Computed values

1. low-density amorphous structure of InGaZnO4 at 5.24 grams per cubic centimetre, O atom (of a hydroxyl; neighbours Zn at 2.01 Å (which has 4 O), Zn at 2.10 Å (4 O), Zn at 2.19 Å (4 O); H at 0.988 Å; 0.99 Å from the defect) at interstitial H (charge -1; as a hydroxyl; nearest metals Zn at 2.4 Å, Zn at 2.5 Å, Zn at 2.6 Å, In at 3.1 Å and Ga at 3.3 Å): r²SCAN (remark: such values missed their lab check; a learned potential made the glass; metals trap two of the electrons, and in HSE06 such forms are almost never as stable as charge +1; includes a lasting rearrangement of the glass) ¹⁷O quadrupolar coupling constant C_Q -4.69 MHz, asymmetry ηQ of the quadrupole coupling tensor 0.84